First-principles data

DFT-HSE06 gives Co substituting for Al in wurtzite AlN (charge 0, spin 2, about Cs symmetry, nucleus: Al with 4 N at 1.89 to 1.91 Å, 3.06 Å from the atom with the most spin) a quadrupole coupling constant CQ(²⁷Al) of 2.78 MHz, a quadrupolar asymmetry parameter ηQ of 0.06, a Voronoi atomic spin population ρ of 0.010 electrons, a l = 0 projected spin population in the atom's PAW sphere of 0.002 electrons, an atomic p spin population ρp (PAW sphere) of 0.003 electrons and a Nd↑ − Nd↓ in the atom's PAW sphere of 0.003 electrons. HSE06 on r2SCAN geometries predicts that an extra Mo atom in amorphous Ta2O5 (charge +5, mean over cells) (remark: not checked against measurements; a learned potential made the glass; a lower path may be missing; a saddle is unconfirmed) has an energy barrier to migrate 10 Å from the most stable site of 3.32 eV. r2SCAN+rVV10 predicts that a free-standing HfO2 slab (parent phase: polar orthorhombic Pca21, orientation: (101), cation layers: 8) (polar axis along c, 5 H2O adsorbed on each surface per 36 Å² cell) (remark: not checked against measurements; the lowest empty level may be a vacuum state; some molecules are loosely bound and turn easily; sensitive to the arrangement of H; the k-mesh can miss a band edge) has an electron affinity of the positive polar surface of 0.59 eV, an electron affinity E_vac − EC on the side with negative bound polarization charge of 4.65 eV and a calculated E_gap (counting any surface states) of 3.0 eV. DFT-HSE06 gives a substitutional H on an O site in amorphous indium titanium oxide (In/Ti = 5/1) (local coordination 4 In, mean of 3 sites) (remark: a learned potential made the glass; not checked against measurements; in r2SCAN it would probably ionise first at some sites) a ΔE‡ of the lowest-barrier hop from H on metal to hydroxyl, defect charge +1 of 1.13 eV. r2SCAN + harmonic transition-state theory gives interstitial O diffusion in TaB2 (space group P6/mmm) (in the (001) plane, along the fastest axis) (remark: not checked against measurements; the real crystal is probably full of vacancies, unlike this ideal one; a lower path may have been missed; most of the impurity would be trapped at vacancies, so a measured diffusivity would be lower) a log10 of the diffusion coefficient in m²/s at 100 °C of -19.0, a log10 of the diffusion coefficient in m²/s at 400 °C of -13.6, a log10 of the diffusion coefficient in m²/s at 800 °C of -11.1, an apparent activation energy of the diffusion coefficient at 400 °C of 0.90 eV and a log10 of the diffusion pre-exponential factor D0 (m²/s) at 400 °C of -6.9. r2SCAN+rVV10 predicts that the removal of one surface atom as Zr(g) on initially bare ZrN(100), after replacing 1.2 N per nm² by 2 O each (0.84 nm² cell) (remark: not checked against measurements; an upper bound) has a lowest-energy removal cost among the sites examined, any ligands taken off the surface of 8.18 eV. LAK on r2SCAN geometries predicts that an O atom (bonded to 3 In; to 4 In without the defect; 3.89 Å from the defect) at an O vacancy holding two H (charge +2; as one H on metal and a hydroxyl; the missing O was bonded to 1 In and 2 Zn; nearest metals Zn at 1.9 Å, Zn at 2.0 Å, In at 2.2 Å, Zn at 2.7 Å and Zn at 3.1 Å) in amorphous In-Ga-Zn oxide (In:Ga:Zn = 5:1:6) (remark: such values missed their lab check; a learned potential made the glass) has a ¹⁷O quadrupolar coupling constant C_Q of 3.27 MHz. DFT-r2SCAN predicts that GaP (F-43m) with Zn on 3.12% of the Ga sites (7.7×10²⁰ cm⁻³) (periodic array of neutral dopants, at the undoped r2SCAN lattice, no spin-orbit coupling) (remark: not checked against measurements) has a VBM energy of the doped crystal relative to the pristine VBM, after alignment at the host cores of 0.090 eV, a spectral weight PKm(k) of the valence band edge state of 97 %, a Zn character of the VBM of 2.2 %, an EC(doped) − EC(undoped) with the host cores aligned of 0.063 eV, an unfolded spectral weight of the conduction band minimum of 99 % and a Zn share of the CB edge of 0.8 %. CCSD(T)//ωB97X-D3(BJ) predicts that the insertion reaction TiCl4 + SiHCl → Ti(SiHCl2)Cl3 in the gas phase (remark: the same calculation in ωB97M-V missed its lab check on transition metals' reaction enthalpies) has an enthalpy change of the reaction at 298 K of -120.8 kJ mol⁻¹. rev-vdW-DF2 predicts that the band of the C-H stretch of CH3 bonded to two Rh (the higher in wavenumber of 2 such; one mode per cell) at the reacting site after the step AlMe3 → AlMe2* + Me* on bare Rh(111) (1.0 nm² cell) (remark: not checked against measurements; the product may have lower forms) has an integrated IR absorption intensity per cell, polarised along the surface normal of 3.3 km/mol. optB88-vdW//rev-vdW-DF2 gives Mo(CH2CHCH2)Cp(CO)2 adsorbed on Mo(111) (remark: the same calculation in rev-vdW-DF2 missed its lab check on binding energies; some starts fell apart, so it may be short-lived) a free energy of adsorption with harmonic vibrational contributions at 200 °C and 10 Pa of -3.13 eV, a free energy of adsorption with harmonic vibrational contributions at 300 °C and 10 Pa of -2.79 eV and a free energy of adsorption with harmonic vibrational contributions at 400 °C and 10 Pa of -2.45 eV. rev-vdW-DF2 gives subsurface interstitial C under the Si/Ti-terminated C54-TiSi2(131) surface (axes a < b < c, 1.4 C atoms/nm², most stable site 2.15 to 4.3 Å deep) a ν_min(C) (lowest of 3 modes, fixed host) of 318 cm-1, a ν_mid(C) (middle of 3 modes, fixed host) of 497 cm-1 and a ν_max(C) (highest of 3 modes, fixed host) of 548 cm-1. r2SCAN+rVV10 gives the reaction SnCl3* + H* → SnCl2* + HCl(g) (elimination from an adsorbed fragment; the group's Cl leaves with the other site's H) at two bonded surface atoms (Ge-SnCl3 and Ge-H) on otherwise H-covered Ge(110) (1.36 nm² cell) (remark: not checked against measurements; the path's product lies well above the lowest) an overall reaction energy, products separated of 2.05 eV. rev-vdW-DF2 gives a ZrS2 monolayer on a polar single-layer CuBiP2S6 substrate (√3×√3-on-1×1 heterostructure, rotation angle θ = 30°, misfit strain in the polar layer, which is polarized toward the ZrS2 on its Cu-containing side) (remark: not checked against measurements) a VBM energy with the top-side vacuum level set to zero of -6.161 eV and a conduction band minimum relative to the top vacuum level of -5.503 eV. PW6B95-D3(BJ)//ωB97X-D3(BJ) predicts that the ligand-exchange pathway from SiF4 + SiCl4 to SiClF3 + SiCl3F in the gas phase (remark: not checked against measurements) has an activation enthalpy at 298 K relative to the separated reactants on the singlet surface of 164.1 kJ mol⁻¹. ωB97X-D3(BJ) gives the reaction of SiCl2(NH2)2 with NH3 to form SiCl(NH2)3 and HCl in the gas phase a reacting Si-Cl bond length in reactant 1 of 2.05 Å, a Mayer bond order of the reacting Si-Cl bond in the first reactant of 1.16, a Hirshfeld charge q_Si in reactant 1 of 0.42 e, an internuclear distance of the reacting H–N bond in the second reactant of 1.01 Å and a Mayer bond order in reactant 2 of the H–N bond involved in the reaction of 1.00.